When thermal ALD of TaN on N-terminated ε-TaN(10-11) from TaCl5, then (CH3)3CNH2 (doses: 10 Pa for 2 s then 100 Pa for 10 s, with 5 s purges) is calculated with a mean-field microkinetic model on RPBE//rev-vdW-DF2 (worse than guessing on published processes) (remark: this model missed its lab check; the model lacks some of a nitride's states, so a lack of growth may be false; no growth of TaN; that may be false, as this functional puts deposition too far uphill), the net growth per cycle (GPC) of N at 100 °C is 0.00 atoms/nm², the net growth per cycle (GPC) of Ta at 100 °C is 0.00 atoms/nm², the net growth per cycle (GPC) of N at 200 °C is 0.00 atoms/nm² and the net growth per cycle (GPC) of Ta at 200 °C is 0.00 atoms/nm².